F3 In1 O3 Tl2 W1 (R3, rhombohedral) by r²SCANh => onset of the high-absorption region (α ≥ 10/μm) 3.663 eV, R(589 nm) 13.53 %, optical constant n at 589 nm 2.163, Im(ñ) at 589 nm 0.000, optical constant n at 193 nm 1.910, Im(ñ) at 193 nm 1.106
Al3 Pt2 (P-3m1, trigonal), point defect Zn<sub>Pt</sub>, 5.56% Zn by r²SCAN+SOC => density of electronic states g(E) within roughly 0.4 eV on either side of the Fermi level 0.160 states/eV per atom
Ti8Ir2Ga (C2/m), (001) surface, 11.9 Å film by HSE06 (remark: doubtful: it includes the strain energy of another functional's geometry) => E<sub>surf</sub> 2.67 J/m²
Ni2 Pt1 Sn4 (R-3m, rhombohedral), (0001)-oriented surface, 8.9 Å film by r²SCAN+rVV10 => work function φ 3.98 eV
Ir1 O1 Ti3 (I4/mcm, tetragonal), point defect In<sub>Ir</sub>, 1 in 8 by HSE06 => density of electronic states g(E) within roughly 0.4 eV on either side of the Fermi level 0.539 states/eV per atom
TiIrAl2 (I-4m2), (100) surface, 5.8 Å film by vdW-DF-cx => work function φ 4.00 eV
La1 Pt2 Y1 (Amm2, orthorhombic), (010)-oriented surface, 7.6 Å film by HSE06 => calculated E<sub>g</sub> 0.00 eV
niobium disulfide (R3m, rhombohedral) by HSE06+D3(BJ) => density of electronic states g(E) within roughly 0.2 eV on either side of the Fermi level 0.519 states/eV per atom
Ni4 Ti3 (R-3, rhombohedral), point defect Bi<sub>Ti</sub>, 1 in 12 by r²SCAN (remark: doubtful: the cells may differ in a second way, such as a distortion that only some of them made, so their differences needn't come from the stated change) => density of electronic states g(E) within roughly 0.4 eV on either side of the Fermi level 0.669 states/eV per atom
S3 Se5 Ta2 W2 (P3m1, trigonal), neutral point defect V<sub>W</sub> (site 2 of 2), 48-atom cell, from the pure elements by LDA (remark: doubtful: it includes the strain energy of another functional's geometry) => E<sub>f</sub> 5.40 eV
Hf2 Rh3 Ti1 (P4/mmm, tetragonal), (101)-oriented surface, 8.8 Å film by HSE06 => calculated E<sub>g</sub> 0.00 eV
Al1 Ir1 Ru1 Ti1 (F-43m, cubic) by HSE06 => electron effective mass m* 0.44 m₀